Calculated properties

Q: What does BLYP give for a (11-20) film of Ni2CuIn2 (about 8 Å thick (on the ordered crystal's own axes), with Sn for the outermost In)?
A: The work function is 4.0 eV.

Task: estimate the hybrid DFT (HSE06) result for the Sn2In2AuSb (10-10) surface (No. 166) (film 9.2 angstroms in thickness) (remark: doubtful: it includes the strain energy of another functional's geometry).
Answer: γ_surf 0.3 J/m²

Task: estimate the v2-sregTM result for RhIr3P8 (No. 1).
Answer: hole eff. mass (directional harmonic avg.) 0.349 m_0 and median energy of optical transitions 4.069 eV

Task: estimate the DFT (r2SCAN) result for the InCu3 (100) surface (No. 139) (film 5.7 angstroms in thickness).
Answer: average nearest-neighbor distance 2.592 angstrom, slab thickness between the outermost nuclei 4.302 angstrom and minimum nearest-neighbour distance 2.501 angstrom

Task: estimate the WC result for SrCuLuSe3 (No. 63).
Answer: atomic volume 23 A^3/atom

Q: What does r²SCAN+SOC give for a neutral Nb_{Mo} center (site 3 of 6) in Mo14NbTi (No. 65) (supercell size: 32 atoms, reference: pure elements) (remark: doubtful: it includes the strain energy of another functional's geometry)?
A: The formation energy is 0.0 eV.

Task: estimate the MACE-MPA-0 (machine-learned potential) result for a neutral Ga_{Al} center in Al2Ga2InN5 (No. 44) (supercell size: 30 atoms, reference: pure elements).
Answer: formation energy 1.9 eV

Q: What does DFT (r2SCAN) give for a neutral Vac_{P} center (next to 3 Ga and 1 In) in GaIn2PAs2 (No. 6) (supercell of 24 atoms)?
A: The average displacement of first-nearest-neighbor atoms away from the defect site is -0.069 angstrom and the maximum host-atom displacement Δr_max is 0.826 angstrom.

Task: estimate the MACE-MPA-0 (machine-learned potential) result for Cu5O8 (No. 216).
Answer: incompressibility 118 GPa

Task: estimate the DFT (r2SCAN) result for the (11-20) surface of FeCoNi3 (R3m) (7.4 Å film).
Answer: near-Fermi-level density of states (DOS, window half-width ≈ 0.2 eV) 0.898 states/eV per atom, spin polarization around the Fermi energy -63.11 % and largest atomic spin magnetic moment 3.251 μ_B

Task: estimate the r²SCAN+D3(BJ) result for a neutral S_{Se} center in a sheet of Sn3S4Se2 (supercell of 36 atoms) (remark: doubtful).
Answer: electron affinity χ 5.1 eV

Q: What does hybrid DFT (HSE06) give for the GaPtCoTi (100) surface (No. 119) (film 5.8 angstroms in thickness) (remark: doubtful: it includes the strain energy of another functional's geometry)?
A: The γ_surf is 2.5 J/m².